| compound | symmetry | case | functional | remark | surface formation energy [J m⁻²] |
|---|---|---|---|---|---|
| Hf3Si | Pm-3m | (111) surface, 7.3 Å film | GAM | doubtful: it includes the strain energy of another functional's geometry | 2.06 |